DFT results

## CdAlPSe (space group R3m)
DFT-r2SCAN results
directionally averaged hole effective mass (harmonic mean): 0.345 mₑ
Voigt–Reuss–Hill shear modulus: 31.06 GPa
VRH Young's modulus: 81.09 GPa
C11: 112.8 GPa
C12: 44.17 GPa